Calculated properties

Task: estimate the r2SCAN result for Hf3TiC2N2 (P4mm, no. 99).
Answer: formation energy from the elements -1.53 eV/atom